{"compound": "CaF2-type NiSi₂", "method": "DFT (PBE)", "DOS within ~0.4 eV of E_F [states/eV per atom]": 0.296}
{"compound": "C15 ZrMo₂", "system": "niobium replacing molybdenum, 6.25% Nb", "method": "DFT (PBEsol)", "DOS within ~0.4 eV of E_F [states/eV per atom]": 0.654}
{"compound": "InTe", "space_group": "Fm-3m", "system": "neutral vacant tellurium site, 32-atom cell", "method": "DFT (PBEsol)", "DOS within ~0.4 eV of E_F [states/eV per atom]": 0.397}
{"compound": "Ni4TiSi3", "space_group": "R3", "method": "DFT (r2SCAN)", "DOS within ~0.4 eV of E_F [states/eV per atom]": 0.562}
{"compound": "ordered Sn₀.₅Si₀.₅Ge₂Pb", "space_group": "Amm2", "method": "DFT (PBE)", "DOS within ~0.4 eV of E_F [states/eV per atom]": 0.163, "highest zone-center phonon frequency of the computed cell [cm-1]": 313.0, "energy of mixing ΔE_mix (reference states: SnSi₃Ge₄ and SnPb₃Ge₄, both in space group Amm2) [meV/atom]": 38.42}
{"compound": "TaNbCN", "space_group": "R3m", "system": "zirconium replacing niobium, 1 in 7", "method": "DFT (PBE)", "DOS within ~0.4 eV of E_F [states/eV per atom]": 0.307}
{"compound": "ordered NbSTe₀.₅Se₀.₅", "system": "2D sheet", "method": "DFT (PBEsol)", "remark": "doubtful", "DOS within ~0.4 eV of E_F [states/eV per atom]": 0.698}
{"compound": "TaSiC2", "space_group": "P63mc", "system": "Al substituting for Si, 1 in 8", "method": "DFT (PBE)", "DOS within ~0.4 eV of E_F [states/eV per atom]": 0.317}
{"compound": "AlZr", "space_group": "P-6m2", "system": "vanadium replacing zirconium, 1 in 18", "method": "DFT (PBE)", "DOS within ~0.4 eV of E_F [states/eV per atom]": 1.002}
{"compound": "Li₄AgInSn₂", "space_group": "R-3m", "system": "lead replacing silver, 1 in 4", "method": "TPSS", "DOS within ~0.4 eV of E_F [states/eV per atom]": 0.310}
{"compound": "FeCoB", "space_group": "Fmmm", "method": "DFT (r2SCAN)", "DOS within ~0.4 eV of E_F [states/eV per atom]": 0.568, "spin polarization ratio near the Fermi energy [%]": -48.28, "maximum site-projected spin moment [μB]": 2.319}
{"compound": "delta′-NbN", "method": "revPBE", "DOS within ~0.4 eV of E_F [states/eV per atom]": 0.213}
{"compound": "ZrGa₃", "space_group": "I4/mmm", "method": "DFT (r2SCAN)", "DOS within ~0.4 eV of E_F [states/eV per atom]": 0.269}
{"compound": "TiZnTe₄", "space_group": "P2/m", "system": "neutral vacant tellurium site (4-fold site), 24-atom cell", "method": "DFT (PBEsol)", "DOS within ~0.4 eV of E_F [states/eV per atom]": 0.491}
{"compound": "CdPd₁₁Au₆In₆Sn₆", "space_group": "P31m", "method": "DFT (r2SCAN)", "DOS within ~0.4 eV of E_F [states/eV per atom]": 0.354}
{"compound": "Ti₅Si₃", "space_group": "P6₃/mcm", "system": "germanium replacing silicon, 16.7% Ge", "method": "optB88-vdW", "DOS within ~0.4 eV of E_F [states/eV per atom]": 0.720}
{"compound": "ferrite (Fe)", "measured": "ordered moment 2.22 μB (bcc, for Fe, polarised neutron diffraction)", "method": "LAK", "DOS within ~0.4 eV of E_F [states/eV per atom]": 0.614, "spin polarization ratio near the Fermi energy [%]": -64.96, "maximum site-projected spin moment [μB]": 2.744}
{"compound": "cubic ScB₁₂", "method": "r²SCAN+rVV10", "remark": "doubtful", "DOS within ~0.4 eV of E_F [states/eV per atom]": 0.076}
{"compound": "CoNi3Si2", "space_group": "Pmc21", "system": "Ge substituting for Si (next to 4 Co and 6 Ni), 1 in 8", "method": "DFT (PBEsol)", "DOS within ~0.4 eV of E_F [states/eV per atom]": 0.532}
{"compound": "CoNi₃Si₈", "space_group": "Pm-3m", "system": "silver replacing nickel, 1 in 6", "method": "rSCAN", "DOS within ~0.4 eV of E_F [states/eV per atom]": 0.228}
{"compound": "HfNbC₂", "space_group": "R-3m", "method": "AM05", "DOS within ~0.4 eV of E_F [states/eV per atom]": 0.309}
{"compound": "ordered Hf₀.₂Ti₀.₈N", "space_group": "R-3m", "system": "carbon replacing nitrogen (site 3 of 3), 6.67% C", "method": "AM05", "DOS within ~0.4 eV of E_F [states/eV per atom]": 0.393}
{"compound": "α-Rh₂As", "system": "antimony replacing arsenic, 1 in 8", "method": "DFT (PBEsol)", "DOS within ~0.4 eV of E_F [states/eV per atom]": 0.401}
{"compound": "AlB2-type VB₂", "system": "neutral interstitial nitrogen, 24-atom cell", "method": "DFT (PBE)", "DOS within ~0.4 eV of E_F [states/eV per atom]": 0.400}